First-principles data

formula & method & work of separation per unit area [J/m2] & minimum distance across the interface d$_{min}$ [Å] & interface dipole (ID) [eV] \\
\hline
R-3m GeSb2Te4(0001) on C2221 Y3TaO7(110) & r²SCAN+rVV10 & 0.397 & 2.79 & -0.244 \\